Computed values

interstitial H in amorphous InGaZnO4, charge -1, as a hydroxyl whose O is bonded to Ga at 1.89 Å, Zn at 2.14 Å, Zn at 2.43 Å, with the next O 1.9 Å from H / r2SCAN (remark: a learned potential made the glass; this method's wavenumbers just missed their lab check) / harmonic O–H stretch wavenumber: 3435 cm⁻¹ / length of the O–H bond: 0.980 Å / net charge on H by Bader partitioning: 0.58 e